crystal & case & functional & remark & projectile nearest-neighbour distance after 368.7 fs [Å] \\
\hline
α-cristobalite SiO$_2$(101) slab terminated by 2.4 OSiMe3 per nm² and 2.4 OH per nm² & one impact of a neutral 25 eV Ar atom, incident along the normal, on a line that passes 1.79 Å from H 0.4 Å above the top and 1.19 Å from H 0.1 Å below the top, slab at 0 K, depths below the host's highest atom, negative above it & r2SCAN molecular dynamics & one trajectory, not a mean & 2.90 \\